With B3LYP, we obtain for a neutral Mn-on-Ca antisite in CaMn2NAs [Cmcm] (30-atom cell) a theoretical maximum bandgap in the neighbourhood of the Fermi energy of 1.760 eV, a theoretical energy of the lowest unoccupied state relative to the highest occupied state of 1.760 eV, a net spin magnetisation per cell of 5 Bohr magnetons and a maximum site-projected spin moment of 4.170 Bohr magnetons. With DFT-r2SCAN, we obtain for a Br substitutional on S (Br_{S}) in a sheet of YSI (1 out of 12) a substitution energy E_sub of 1.64 eV. With DFT-PBEsol, we obtain for Tl₂PtCl₄Br₂ [I4/mmm, tetragonal] a harmonic average of the effective mass of holes over crystal directions of 1.008 m_e. With DFT (LDA), we obtain for an Au substitutional on Ru (Au_{Ru}) in YRuP (yttrium ruthenium phosphide) [P6̄2m, hexagonal] (1 out of 9) a DOS within ~0.4 eV of EF of 0.422 states/eV per atom. Calculations on the neutral Sc self-interstitial (Scᵢ) in ScHfSb (scandium hafnium antimonide) [P4/nmm, tetragonal] (relative to the pure elements, supercell of 24 atoms) with PET-OMat-S (machine-learned potential) yield a formation enthalpy of 2.75 eV. With AM05, we obtain for Ti₂ZnGe₃ (titanium zinc germanide) [Amm2, orthorhombic] a DOS within ~0.2 eV of EF of 0.506 states/eV per atom. With PET-OMAD-S (machine-learned potential), we obtain for CaMgYZn [P4mm] a GH of 22.01 GPa, a Hill Young's modulus EH of 55.40 GPa, a c11 of 57.25 GPa, a c12 of 28.68 GPa, a c13 of 31.26 GPa and a c33 of 48.08 GPa. With SCAN0, we obtain for a neutral vacant Ga site (Va_{Ga}) (site 2 of 7) in Ga₇As₆Sb [Cm, monoclinic] (42-site supercell) (remark: doubtful: the step to a band edge, which was taken from another method's bands, may not hold here) a theoretical energy of the lowest unoccupied state relative to the highest occupied state of 0.000 eV. With BLYP, we obtain for a (101̄1) slab of BaGa₂Ge₂ (barium gallium germanide) [P3̄m1, trigonal] (film thickness 13.4 Å) an E_vac − EF of 3.12 eV. Calculations on a (0 1 0) slab of intermetallic TiTa₂Mo [Immm, orthorhombic] (film thickness 6.9 Å) with MS-B86bl yield a DOS within ~0.2 eV of EF of 1.229 states/eV per atom. With TASK, we obtain for Zr substituting for Sr in cubic SrTiO3 [Pm-3m] (12.5% Zr) (remark: doubtful: the moment doesn't fit the electron count, so bands are partly filled on this k-mesh) a net spin magnetisation per cell of 0.863 Bohr magnetons and a maximum site-projected spin moment of 0.530 Bohr magnetons. With HISS+SOC, we obtain for the (100) surface of stannite Ag2CdGeSe4 [I-42m] (11.7 Å film) a theoretical minimum direct band gap of 1.950 eV.